Calculated properties

C2H4(ads) on bare α-phase Al2O3(0001), molecularly adsorbed at 0.73 per nm²
functional: HSE06-D3//r2SCAN+rVV10
adsorption energy (negative if bound): -0.94 eV